Formula & Symmetry & Case & Functional & Result & experimental value \\
\hline
2H-WS$_2$ & P6$_3$/mmc, hexagonal & +3.38% shear strain between [11-20] and [0001] & DFT (LDA) & calculated energy gap 0.81 eV & unstrained WS2 (P63/mmc): band gap 1.35 eV (indirect, bulk) \\
Co$_5$As & Cmmm, orthorhombic & - & DFT-r2SCAN & mean density of states in a window of roughly ±0.2 eV centred on E$_F$ 0.850 states/eV per atom; DOS spin polarization near E$_F$ -52.50 %; largest local spin magnetic moment μ$_{spin}$ 1.848 Bohr magnetons & - \\
LaCuO3 & R-3c & -1.5% biaxial strain in the (10-10) plane & PET-OMAD-S (machine-learned potential) & wavenumber of the lowest-lying optical phonon at the Brillouin zone centre (negative if imaginary) 90.00 cm⁻¹ & - \\
AlSiO$_3$ & P$\bar{3}$1m, trigonal & - & vdW-DF-cx & calculated energy gap 5.27 eV & - \\